Computed values

formula	case	theory	remark	result
SrHfO₃ (perovskite, 8 f.u.) with Zn-for-Hf substitution (×1) and O vacancy (×1)	lowest arrangement found, stress-free, space group P1	DD-PBE0 on r2SCAN+rVV10 geometries	not checked against measurements	computed VBM–CBM gap 4.30 eV
bilayer of GaSe-type Ga2SeTe (Te-Ga-Ga-Se from the bottom) on SnSe2 in AbC BccB stacking	sites lettered from the bottom, anions in capitals, strained to a common lattice	HSE06 on r2SCAN+rVV10 geometries	not checked against measurements	computed VBM–CBM gap 0.30 eV
(Si, C)-codoped rock-salt Al₀.₆₇Sc₀.₃₃N with 2.08% of the cations replaced by Si and 2.08% of the anions by C	stress-free, one quasi-random Al31Sc16SiCN47 cell	HSE06 on r2SCAN+rVV10 geometries	this method missed its lab check	computed VBM–CBM gap (counting any defect levels) 2.43 eV
GaN:Be,Ge (25 and 25 cat%, respectively), layered hexagonal structure with the layers fixed flat	stress-free, one quasi-random Ga24Be12Ge12N48 cell	DFT-LDA	the same calculation in HSE06 missed its lab check	computed VBM–CBM gap (counting any defect levels) 0.84 eV
Sc-substituted Pbca HfO₂ (antipolar orthorhombic), Sc/(all cations) = 12.5%, compensating O vacancy site fraction = 3.12%	clamped to the polar phase's (001) plane at +2% biaxial strain, in its own lowest orientation, one quasi-random Hf28Sc4O62 cell	DFT-LDA	not checked against measurements	computed VBM–CBM gap (counting any defect levels) 3.65 eV
layered hexagonal (held flat) GaN with Li on 2.08% of the cation sites and Ti on 4.17% of the cation sites	stress-free, one quasi-random Ga45Ti2LiN48 cell	DFT-LDA	the same calculation in HSE06 missed its lab check	computed VBM–CBM gap (counting any defect levels) 1.72 eV
layered hexagonal (held flat) AlN with Si on 6.25% of the cation sites and compensating vacancies on 2.08% of the cation sites	clamped to the wurtzite phase's (0001) plane at -2% biaxial strain, one quasi-random Al44Si3N48 cell	HSE06 on r2SCAN+rVV10 geometries	this method missed its lab check	computed VBM–CBM gap (counting any defect levels) 4.71 eV
wurtzite GaN with 16.7% Sb on the cation sublattice	stress-free, one quasi-random Ga40Sb8N48 cell	HSE06 on r2SCAN+rVV10 geometries	this method missed its lab check	computed VBM–CBM gap (counting any defect levels) 0.90 eV
Al-substituted Pbca HfO₂ (antipolar orthorhombic), Al/(all cations) = 12.5%, compensating O vacancy site fraction = 3.12%	clamped to the polar phase's (001) plane at -2% biaxial strain, in its own lowest orientation, one quasi-random Hf28Al4O62 cell	HSE06 on r2SCAN+rVV10 geometries	not checked against measurements	computed VBM–CBM gap (counting any defect levels) 5.48 eV
ZnO (wurtzite), La content 4.17% of cation sites, compensating cation vacancies 2.08% of cation sites	stress-free, one quasi-random Zn45La2O48 cell, lowest unconstrained path found for polarization reversal in 48 formula units	HSE06 on r2SCAN+rVV10 geometries	-	computed VBM–CBM gap (at the transition state) 2.76 eV
anatase-phase TiO₂/ZrO₂ superlattice with (100) interfaces	3 and 1 cation planes in turn, stress-free, space group P21/m	GGA-PBEsol	not checked against measurements	computed VBM–CBM gap 2.25 eV
antipolar orthorhombic (Pbca) ZrO2 with Ge on 3.12% of the cation sites and Ce on 3.12% of the cation sites	stress-free, one quasi-random Zr30GeCeO64 cell	GGA-PBEsol	not checked against measurements	computed VBM–CBM gap (counting any defect levels) 2.17 eV
magnesium and molybdenum co-doped HfO₂, antipolar orthorhombic phase (Pbca), at 3.12% and 3.12% of cation sites, respectively	stress-free, one quasi-random Hf30MgMoO64 cell	r2SCAN+rVV10	not checked against measurements	computed VBM–CBM gap (counting any defect levels) 2.11 eV
AlN:Li,Ti (2.08 and 4.17 cat%, respectively), layered hexagonal structure with the layers fixed flat	stress-free, one quasi-random Al45Ti2LiN48 cell	HSE06 on r2SCAN+rVV10 geometries	this method missed its lab check	computed VBM–CBM gap (counting any defect levels) 3.18 eV
antipolar orthorhombic (Pbca) ZrO2 with La on 6.25% of the cation sites and compensating vacancies on 1.56% of the O sites	clamped to the polar phase's (001) plane at -1% biaxial strain, in its own lowest orientation, one quasi-random Zr30La2O63 cell	GGA-PBEsol	not checked against measurements	computed VBM–CBM gap (counting any defect levels) 3.50 eV
monolayer SnS2 on a polar monolayer of CuGaP2Se6	√3×√3 on 1×1 cells, rotated by 30°, the polar layer strained to fit, the polar layer's dipole towards SnS2, which lies on its side with the Cu	HSE06 on r2SCAN+rVV10 geometries	not checked against measurements	computed VBM–CBM gap 1.23 eV